First-principles data

At the PBEsol level, Ti2VMo2 [R-3m] (2 GPa) shows a N(E) within ~0.2 eV of EF of 1.253 states/eV per atom.
At the SOGGA level, Ba2FeO5 [I4mm] (spins parallel) shows a spin polarization around the Fermi energy of 60.60 % and a largest on-site spin moment of 1.567 μ_B.
At the rSCAN level, Mg2YSbO6 [R3] shows a cell volume per atom of 11.6 Å3/atom.
According to PBEsol, YScGaN3 [Imm2] has a cell volume per atom of 11.8 Å3/atom.
At the PBE0-1/3 level, Hg3ZnSTe3 [R3m] shows a computed energy band gap of 1.05 eV.
At the PBEsol level, AgC2N3 [Cmcm] ([001] axis strained uniaxially by +1%) (remark: doubtful) shows a hole effective mass mh* harmonically averaged over directions of 1.212 m0.
At the HSE06 level, CaRuCuSi2 [F222] (atomic ordering with I-4m2 symmetry) shows a N(E) within ~0.4 eV of EF of 0.429 states/eV per atom.
At the r²SCAN level, Fe7Ni9 [I4/mmm] (remark: not the ground state; doubtful) shows a computed energy band gap of 0.00 eV.
According to PET-OMAD-S (machine-learned potential), Ca2LaAgSe4 [Cmmm] has a polycrystalline shear modulus in the Voigt-Reuss-Hill approximation of 19.87 GPa, a polycrystalline Young's modulus (Hill) of 53.02 GPa, a ν (Hill average) of 0.334, a longitudinal wave velocity of the polycrystalline aggregate of 3.897 km s⁻¹, a speed of sound (shear waves, polycrystal) of 1.944 km s⁻¹ and a ΘD (elastic) of 220.9 K.
At the HSE06 level, Pb2TiO4 [I4/mmm] (12 GPa) shows a computed minimum direct band gap of 2.603 eV.
At the HSE06 level, SrPdSn2 [Cmcm] shows an enthalpy of formation of -0.75 eV per atom.
According to HSE06, CoSe2 [C2/m] (3 GPa) has a N(E) within ~0.2 eV of EF of 0.152 states/eV per atom.